Task: estimate the r2SCAN+rVV10 result for NbNiTeSe (Pmna).
Answer: number of electrons in occupied 3d states per Ni atom 8.8, occupied Ni 3d band center relative to the Fermi level -2.11 eV, number of electrons in occupied 4d states per Nb atom 4.3, occupied Nb 4d band center relative to the Fermi level -2.91 eV, number of electrons in occupied 5s states per Te atom 1.8 and occupied Te 5s band center relative to the Fermi level -11.87 eV

Q: What does DFT (r2SCAN) give for BaCa2Au6 (Immm)?
A: The Ba 5d partial density of states at the Fermi level per eV per Ba atom is 0.33, the Ca 3d partial density of states at the Fermi level per eV per Ca atom is 0.21 and the Au 5d partial density of states at the Fermi level per eV per Au atom is 0.031.